When a surface Mo atom (bonded to H and 10 Mo; level with the adsorbate-free surface's top heavy atom; one of 2 alike) beside reacted SiH2(NEt2)2 (split into C8H21N2Si (on Mo) and H (on Mo)) on pristine Mo(110) (coverage = 0.65/nm2) is calculated with r2SCAN+rVV10 (remark: other products may be lower), the interatomic distance between bonded Mo and H atoms is 1.88 Å, the length of the shortest molybdenum–molybdenum bond is 2.64 Å and the upper end of the Mo–Mo bond-length range is 3.17 Å.